Calculated properties

compound, system, theory, remark, result
F out-diffusion at the stepped Mo(321) surface, "F coverage 1.8 nm⁻², lowest-energy subsurface site (depth ≤ 2.15 Å) → lowest-energy adsorption site", BEEF-vdW on rescaled rev-vdW-DF2 geometries, not checked against measurements; a host atom moved far off its site, overall barrier (without zero-point energy) 0.34 eV
α-cristobalite SiO2(101) with 4.9 single silanols per nm², "reaction O-H* + Ni(acac)2 → O-Ni(acac)* + Hacac (first ligand exchange), 1.63 nm² cell", r²SCAN+rVV10, this method missed its lab check on barriers; a spin crossing wasn't calculated, "overall barrier (largest rise from any state to a later one, desorption included) 1.52 eV"
"Si(111), with one Cl on each top Si atom", "etch step (*Si)SiCl3 + *Si-Cl → *Si-*Si + SiCl4(g), where the two that stay were already bonded before the step (SiCl4 leaving, with a neighbour's Cl; once the site has reacted with 2 HCl), 1.15 nm² cell", rev-vdW-DF2//r²SCAN+rVV10, r2SCAN+rVV10 missed its lab check on barriers; a better way to the gas may need less; includes the strain of a crowded layer, "overall barrier (largest rise from any state to a later one, desorption included) 0.56 eV"